Computed values

HSEsol predicts that the (111) surface of diamond-cubic Ge in Fd-3m (10.0 Å film, hydrogen-capped) has a calculated smallest direct gap of 0.962 eV.
DFT-PBE gives CaCo2As2 in I4/mmm a net moment of 0.3 μB/atom.